Calculated properties

Task: estimate the PBEsol on HSE06 geometries result for the silicon–niobium complex (SiHf–NbHf) in monoclinic hafnia in P2_1/c (charge 0, spin 1/2, about C1 symmetry, nucleus: Hf with 7 O at 2.09 to 2.25 Å, 3.44 Å from the atom with the most spin) (remark: hardly checked against measurements for such a metal; the isotropic part lacks core polarization).
Answer: isotropic hyperfine coupling constant of ¹⁷⁷Hf 3.04 MHz and dipolar ¹⁷⁷Hf hyperfine coupling constant T (A∥ = a_iso + 2T) -0.39 MHz

Q: What does DD-PBE0 on HSE06 geometries give for tantalum substituting for hafnium (TaHf) in HZO (HfZrO4) in Pc (polar orthorhombic phase, Hf and Zr in alternate (001) planes, charge -1, spin 1, about C1 symmetry, nucleus: Hf with 7 O at 2.05 to 2.22 Å, 3.48 Å from the atom with the most spin) (remark: hardly checked against measurements for such a metal; the isotropic part lacks core polarization)?
A: The isotropic hyperfine coupling constant of ¹⁷⁷Hf is 9.44 MHz and the dipolar ¹⁷⁷Hf hyperfine coupling constant T (A∥ = a_iso + 2T) is -0.28 MHz.